With HSE06, we obtain for KCu3S2 [No. 164] a net moment of 0.0 μB/atom.
With r²SCAN, we obtain for LiSbSe2 [No. 164] a net moment of 0.0 μB/atom.